Ta3Ge4Si2 (space group C2), (001) surface, 13.4 Å film | MS2 (remark: doubtful: it includes the strain energy of another functional's geometry) | surface energy per unit area 2.34 J m⁻²